GaSeBr (P21/m), on the lattice of GaSeCl by DD-RSH-CAM -> computed band gap 3.37 eV
Lu10PN (P2/m) by r2SCAN -> Debye characteristic temperature from elastic data 196.2 K
MgHgZn2Te4 (P3m1), -2% biaxial strain in the (0001) plane by PET-OMat-S (machine-learned potential) -> min. optical phonon freq. at Γ (imag. as negative) 23.62 cm^-1
NaSr2NSe (P4/mmm) by r2SCAN -> density 4.014 g/cm^3, average nearest-neighbor distance ⟨dNN⟩ 2.631 Å, lattice parameter along the a axis 5.123 Å, unit cell dimension c 4.591 Å, Na-site bond length averaged over the 2 nearest neighbours 2.295 Å